An O atom (bonded to 2 In and 2 Zn at 1.97 to 2.27 Å) in amorphous In-Zn oxide (In:Zn = 1:2) (defect-free, quenched sample 5) was studied in HSE06 on r²SCAN geometries (remark: such values missed their lab check; a learned potential made the glass), where its quadrupole coupling C_Q of ¹⁷O equals 3.41 MHz.
Within LAK on r²SCAN geometries, an O atom (bonded to 3 Ga; 3.19 Å from the defect) at interstitial H (charge +1; as a hydroxyl; nearest metals Ga at 2.4 Å, Ga at 2.5 Å, Ga at 2.7 Å, Ga at 3.0 Å and Ga at 3.5 Å) in glassy Ga$_{2}$O$_{3}$ (remark: such values missed their lab check; a learned potential made the glass; includes a lasting rearrangement of the glass) is found to have a quadrupole coupling C_Q of ¹⁷O of 5.46 MHz.
Within r²SCAN, an O atom (bonded to 4 In at 2.14 to 2.28 Å) in non-crystalline In–Ga–Zn oxide with [In]:[Ga]:[Zn] = 10:1:1 (quenched sample no. 6, free of defects) (remark: such values missed their lab check; a learned potential made the glass) is found to have a quadrupole coupling C_Q of ¹⁷O of 3.50 MHz and a field-gradient asymmetry η of 0.23.
Within HSE06 on r²SCAN geometries, an O atom (neighbours Ga at 1.89 Å (which has 3 O), Ga at 1.89 Å (4 O), Zn at 1.95 Å (4 O); 3.06 Å from the defect) at an O vacancy (charge 0; the missing O was bonded to 3 Ga; nearest metals Ga at 1.3 Å, Ga at 1.8 Å, Ga at 2.9 Å, Zn at 3.4 Å and Ga at 3.5 Å) in amorphous Ga-Zn oxide (Ga:Zn = 2:1) (remark: such values missed their lab check; a learned potential made the glass; includes a lasting rearrangement of the glass) is found to have a quadrupole coupling C_Q of ¹⁷O of 4.08 MHz and a field-gradient asymmetry η of 0.20.
An O atom (bonded to 3 In and 1 Ga; 2.69 Å from the defect) at an O vacancy with one H 2.3 Å away (charge -1; as H on metal; the missing O was bonded to 1 In and 2 Ga; the metals nearest to the vacant site are Ga at 1.7 Å, In at 1.7 Å, Ga at 2.2 Å, Zn at 3.2 Å and In at 3.2 Å) in non-crystalline In–Ga–Zn oxide with [In]:[Ga]:[Zn] = 2:1:1 was studied in HSE06 on r²SCAN geometries (remark: such values missed their lab check; a learned potential made the glass; it may ionize in a larger cell; metals trap two of the electrons, and in HSE06 such forms are almost never as stable as charge +1), where its quadrupole coupling C_Q of ¹⁷O equals 3.51 MHz.
An O atom (bonded to 2 In, 1 Ga and 1 Zn at 1.88 to 2.26 Å) in non-crystalline In–Ga–Zn oxide with [In]:[Ga]:[Zn] = 2:3:1 (quenched sample no. 6, free of defects) was studied in HSE06 on r²SCAN geometries (remark: such values missed their lab check; a learned potential made the glass), where its quadrupole coupling C_Q of ¹⁷O equals -1.62 MHz.
An O atom (bonded to 2 In and 1 Ga; 2.80 Å from the defect) at interstitial H (charge -1; as H on metal; nearest metals Ga at 1.7 Å, In at 1.8 Å, Ga at 2.7 Å, In at 3.1 Å and Ga at 3.3 Å) in amorphous In-Ga-O with In:Ga = 1:1 was studied in r²SCAN (remark: such values missed their lab check; a learned potential made the glass; usually not the lowest form at this charge; includes a lasting rearrangement of the glass), where its quadrupole coupling C_Q of ¹⁷O equals 5.21 MHz and its field-gradient asymmetry η equals 0.89.
Within r²SCAN, an O atom (bonded to 3 In; 3.38 Å from the defect) at an O vacancy (charge 0; the missing O was bonded to 3 In and 1 Ga; nearest metals In at 1.8 Å, In at 2.0 Å, Ga at 2.1 Å, In at 2.7 Å and Ga at 3.7 Å) in amorphous In-Ga-O with In:Ga = 3:1 (remark: such values missed their lab check; a learned potential made the glass; it may ionize in a larger cell) is found to have a quadrupole coupling C_Q of ¹⁷O of 4.49 MHz and a field-gradient asymmetry η of 0.43.
An O atom (bonded to 2 Ga and 1 Zn; 2.84 Å from the defect) at an O vacancy (charge 0; the missing O was bonded to 2 Ga and 1 Zn; nearest metals Ga at 1.5 Å, Ga at 1.7 Å, Zn at 2.5 Å, Ga at 3.5 Å and Ga at 3.8 Å) in amorphous Ga-Zn oxide (Ga:Zn = 1:1) was studied in r²SCAN (remark: such values missed their lab check; a learned potential made the glass), where its quadrupole coupling C_Q of ¹⁷O equals 5.11 MHz and its field-gradient asymmetry η equals 0.75.
Within HSE06 on r²SCAN geometries, an O atom (bonded to 3 Ga; 3.19 Å from the defect) at interstitial H (charge +1; as a hydroxyl; nearest metals Ga at 2.3 Å, Ga at 2.4 Å, Ga at 2.6 Å, Zn at 2.6 Å and Ga at 3.1 Å) in amorphous Ga-Zn-O with Ga:Zn = 5:1 (remark: such values missed their lab check; a learned potential made the glass) is found to have a quadrupole coupling C_Q of ¹⁷O of 6.91 MHz.
An O atom (bonded to 3 In and 1 Zn; 3.84 Å from the defect) at interstitial H (charge -1; as a hydroxyl; nearest metals Zn at 2.4 Å, Zn at 2.4 Å, Zn at 2.4 Å, Ga at 2.6 Å and In at 2.7 Å) in non-crystalline In–Ga–Zn oxide with [In]:[Ga]:[Zn] = 5:1:6 was studied in r²SCAN (remark: such values missed their lab check; a learned potential made the glass; it may ionize in a larger cell; metals trap two of the electrons, and in HSE06 such forms are almost never as stable as charge +1; includes a lasting rearrangement of the glass; the sign means little, as η is near 1), where its quadrupole coupling C_Q of ¹⁷O equals 2.09 MHz and its field-gradient asymmetry η equals 0.91.
An O atom (bonded to 1 In and 3 Zn; 3.19 Å from the defect) at an O vacancy (charge 0; the missing O was bonded to 1 In and 3 Zn; nearest metals Zn at 1.5 Å, Zn at 2.0 Å, Zn at 2.4 Å, In at 2.5 Å and Zn at 3.1 Å) in amorphous In-Zn oxide (In:Zn = 1:5) was studied in HSE06 on r²SCAN geometries (remark: such values missed their lab check; a learned potential made the glass), where its quadrupole coupling C_Q of ¹⁷O equals 1.69 MHz.
Within HSE06 on r²SCAN geometries, an O atom (bonded to 3 Ga at 1.83 to 1.96 Å) in amorphous In-Ga-O with In:Ga = 1:5 (quenched sample no. 6, free of defects) (remark: such values missed their lab check; a learned potential made the glass) is found to have a quadrupole coupling C_Q of ¹⁷O of 6.39 MHz.
An O atom (bonded to 2 In and 2 Ga; to 2 In and 1 Ga without the defect; 3.15 Å from the defect) at an O vacancy holding one H (charge -1; as H on metal; the missing O was bonded to 2 In, 1 Ga and 1 Zn; nearest metals Ga at 2.1 Å, In at 2.1 Å, Zn at 2.5 Å, In at 2.5 Å and In at 3.6 Å) in non-crystalline In–Ga–Zn oxide with [In]:[Ga]:[Zn] = 3:2:1 was studied in HSE06 on r²SCAN geometries (remark: such values missed their lab check; a learned potential made the glass; metals trap two of the electrons, and in HSE06 such forms are almost never as stable as charge +1; includes a lasting rearrangement of the glass), where its quadrupole coupling C_Q of ¹⁷O equals 3.34 MHz.
Within HSE06 on r²SCAN geometries, an O atom (bonded to 1 In, 1 Ga and 2 Zn; 2.75 Å from the defect) at interstitial H (charge +1; as a hydroxyl; nearest metals Zn at 2.3 Å, Zn at 2.5 Å, Ga at 2.7 Å, Ga at 3.0 Å and In at 3.0 Å) in amorphous InGaZnO$_{4}$ quenched at 270 K/ps (remark: such values missed their lab check; a learned potential made the glass) is found to have a quadrupole coupling C_Q of ¹⁷O of -3.24 MHz.
Within HSE06 on r²SCAN geometries, an O atom (bonded to 4 Zn; 3.38 Å from the defect) at an O vacancy (charge 0; the missing O was bonded to 1 Ga and 2 Zn; nearest metals Ga at 1.5 Å, Zn at 1.5 Å, Zn at 1.8 Å, Ga at 3.1 Å and Zn at 3.2 Å) in amorphous Ga-Zn-O with Ga:Zn = 1:5 (remark: such values missed their lab check; a learned potential made the glass) is found to have a quadrupole coupling C_Q of ¹⁷O of -2.78 MHz.
Within LAK on r²SCAN geometries, an O atom (bonded to 4 In; 3.97 Å from the defect) at interstitial H (charge -1; as H on metal; nearest metals In at 1.8 Å, In at 2.1 Å, In at 2.8 Å, In at 3.1 Å and In at 3.2 Å) in amorphous In-Zn-O with In:Zn = 5:1 (remark: such values missed their lab check; a learned potential made the glass; usually not the lowest form at this charge) is found to have a quadrupole coupling C_Q of ¹⁷O of 1.72 MHz.
An O atom (bonded to 3 In; 2.08 Å from the defect) at an O vacancy holding two H (charge +2; as one H on metal and a hydroxyl; the missing O was bonded to 1 In and 2 Ga; nearest metals Ga at 1.9 Å, Ga at 2.2 Å, In at 2.8 Å, In at 3.4 Å and In at 3.5 Å) in non-crystalline In–Ga–Zn oxide with [In]:[Ga]:[Zn] = 3:1:1 was studied in LAK on r²SCAN geometries (remark: such values missed their lab check; a learned potential made the glass), where its quadrupole coupling C_Q of ¹⁷O equals 3.02 MHz.
Within LAK on r²SCAN geometries, an O atom (bonded to 2 In and 2 Zn; 2.69 Å from the defect) at interstitial H (charge -1; as H on metal; nearest metals Zn at 1.7 Å, In at 2.0 Å, Zn at 2.8 Å, In at 3.3 Å and Zn at 3.4 Å) in non-crystalline In–Ga–Zn oxide with [In]:[Ga]:[Zn] = 1:1:4 (remark: such values missed their lab check; a learned potential made the glass; usually not the lowest form at this charge) is found to have a quadrupole coupling C_Q of ¹⁷O of 2.72 MHz.
An O atom (bonded to 3 In and 1 Ga at 1.89 to 2.23 Å) in amorphous In-Ga-O with In:Ga = 1:2 (quenched sample no. 6, free of defects) was studied in r²SCAN (remark: such values missed their lab check; a learned potential made the glass), where its quadrupole coupling C_Q of ¹⁷O equals 1.34 MHz and its field-gradient asymmetry η equals 0.67.
Within HSE06 on r²SCAN geometries, an O atom (bonded to 4 In at 2.11 to 2.34 Å) in glassy In$_{2}$O$_{3}$ (quenched sample no. 6, free of defects) (remark: such values missed their lab check; a learned potential made the glass) is found to have a quadrupole coupling C_Q of ¹⁷O of 4.72 MHz.
An O atom (bonded to 2 In and 2 Zn; 2.74 Å from the defect) at an O vacancy holding one H (charge -1; as H on metal; the missing O was bonded to 1 In, 1 Ga and 2 Zn; nearest metals In at 1.6 Å, Ga at 1.6 Å, Zn at 2.5 Å, Ga at 2.9 Å and Zn at 2.9 Å) in amorphous In-Ga-Zn oxide (In:Ga:Zn = 1:1:2) was studied in HSE06 on r²SCAN geometries (remark: such values missed their lab check; a learned potential made the glass; metals trap two of the electrons, and in HSE06 such forms are almost never as stable as charge +1), where its quadrupole coupling C_Q of ¹⁷O equals 1.58 MHz.
Within LAK on r²SCAN geometries, an O atom (bonded to 1 In and 2 Ga; 2.75 Å from the defect) at an O vacancy (charge 0; the missing O was bonded to 1 In and 2 Ga; nearest metals In at 1.5 Å, Ga at 1.9 Å, In at 3.2 Å, Ga at 3.2 Å and Ga at 3.4 Å) in amorphous In-Ga-O with In:Ga = 2:1 (remark: such values missed their lab check; a learned potential made the glass; includes a lasting rearrangement of the glass; the sign means little, as η is near 1) is found to have a quadrupole coupling C_Q of ¹⁷O of -4.24 MHz.
An O atom (bonded to 1 Ga and 2 Zn; 3.82 Å from the defect) at an O vacancy (charge +2; the missing O was bonded to 1 Ga and 3 Zn; nearest metals Ga at 2.1 Å, Zn at 2.4 Å, Zn at 2.4 Å, Zn at 2.6 Å and Zn at 3.3 Å) in amorphous Ga-Zn-O with Ga:Zn = 1:2 was studied in LAK on r²SCAN geometries (remark: such values missed their lab check; a learned potential made the glass; includes a lasting rearrangement of the glass; the sign means little, as η is near 1), where its quadrupole coupling C_Q of ¹⁷O equals -3.89 MHz.